Calculated properties

PBEsol gives MnBiO₄ (I4₁/amd) (↑↑↓↓ spin order) a largest atomic spin magnetic moment of 1.614 Bohr magnetons and an energy relative to the ferromagnetically initialized state of 3.423 meV per Mn atom.